ordered Hg0.125Cd0.875Te (space group F-43m, no. 216) was studied in r²SCAN+rVV10, where its net moment equals 0.00 μB/atom.